Computed values

r²SCAN run on BePO2N (space group P2_1, monoclinic) finished: theoretical bandgap energy = 6.70 eV
r²SCAN run on PtLi2H4 (space group I4/mmm, tetragonal) finished: crystal density = 5.33 g/cm^3, E_coh = 3.07 eV/atom
HSE06 run on Sn3As4 (space group P-43m) finished: theoretical min. direct gap = 1.20 eV
r2SCAN+rVV10 run on Zn4HgTe5 (space group P2_1, monoclinic) finished: net spin moment = 0.00 μB/atom
HSE06 run on ScSbO3 (space group R-3, rhombohedral) finished: theoretical bandgap energy = 4.38 eV
r2SCAN, from the optical spectrum run on Tb5P2S3 (space group Immm, orthorhombic) finished: ħω_p (Drude) = 5.35 eV
HSE06 run on Ta2ZrHfO9 (space group Pm, monoclinic) finished: ΔHf = -3.24 eV/atom
TASK run on CaBeAlCN (space group P3m1) finished: theoretical difference between the minimum direct gap and the fundamental gap with the TASK functional = 1.32 eV